Compound  Space group  System  Method  Result
rhombohedral MgSnN2  R-3m, No. 166  using the MgGeN2 cell parameters  PBEsol  mean nearest-neighbor separation 2.114 Å; mean distance between the tin site and the 6 closest atoms 2.117 Å
rhombohedral ZrMoGe2  R-3m, No. 166  using the ZrTaGe2 cell parameters  PBEsol  mean nearest-neighbor separation 2.614 Å; mean distance between the molybdenum site and the 6 closest atoms 2.578 Å
NiAs-type SnCu  P63/mmc  +2% uniaxial strain along [0001], other dimensions held  PBEsol  mean nearest-neighbor separation 2.618 Å; minimum first-shell distance around Sn 2.695 Å; distance from Sn to its farthest first-shell neighbor 2.695 Å
MAX-phase Ti2CGe  -  under biaxial strain of +3% in the (0001) plane, other dimensions fixed  PBEsol  mean nearest-neighbor separation 2.297 Å; minimum first-shell distance around C 2.140 Å; distance from C to its farthest first-shell neighbor 2.140 Å
cubic TiPtSn  F-43m, No. 216  using the TiPtGe cell parameters  PBEsol  mean nearest-neighbor separation 2.563 Å; mean distance between the tin site and the 4 closest atoms 2.563 Å
tetragonal LiBeAs  P4/nmm, No. 129  using the LiBeP cell parameters  PBEsol  mean nearest-neighbor separation 2.353 Å; mean distance between the arsenic site and the 4 closest atoms 2.270 Å
Nb2Hf2C3  I4/mmm  on the lattice of Nb2W2C3  PBEsol  mean nearest-neighbor separation 2.165 Å; mean distance between the hafnium site and the 5 closest atoms 2.168 Å
tetragonal Sc2Co  I4/mcm, No. 140  using the Ta2Co cell parameters  PBEsol  mean nearest-neighbor separation 2.532 Å; mean distance between the scandium site and the 15 closest atoms 2.957 Å
cubic ScN  Fm-3m, No. 225  using the TiN cell parameters  PBEsol  mean nearest-neighbor separation 2.103 Å; mean distance between the scandium site and the 6 closest atoms 2.103 Å
cubic HfAl3  Pm-3m, No. 221  using the HfIr3 cell parameters  PBEsol  mean nearest-neighbor separation 2.774 Å; mean distance between the aluminum site and the 12 closest atoms 2.774 Å
cubic Al2Sn  Fm-3m, No. 225  using the Mg2Sn cell parameters  r2SCAN  mean nearest-neighbor separation 2.928 Å; mean distance between the aluminum site and the 4 closest atoms 2.928 Å
cubic CdAl2O4  Fd-3m, No. 227  using the ZnAl2O4 cell parameters  PBEsol  mean nearest-neighbor separation 1.901 Å; mean distance between the cadmium site and the 4 closest atoms 2.027 Å